Calculated properties

In5GaTe3Se3 [Cm], sheet, 1 layer by r2SCAN+D3(BJ) → ΔEf -0.48 eV/atom